Computed values

Within PBE0, rhombohedral GeCr2SiTe6 (R3) is found to have a maximum atom-resolved spin moment of 3.341 μ_B.
O substituting for N (site 1 of 2) in Zr2TiN3 (Immm) (16.7% O) was studied in SCAN, where its electronic DOS in a window of about ±0.4 eV centered on the Fermi energy equals 0.386 states/eV per atom.
Within RPBE, hexagonal ZrCo6Si6 (P6/mmm) (remark: doubtful: the average over energy may be far from the value at the Fermi level itself, and can even change the other way) is found to have an electronic DOS in a window of about ±0.4 eV centered on the Fermi energy of 0.593 states/eV per atom.
Within PBE+D3(BJ), a (110) slab of gamma-CuI (F-43m) (film 10.6 angstroms in thickness) is found to have a surface formation energy of 0.30 J m-2.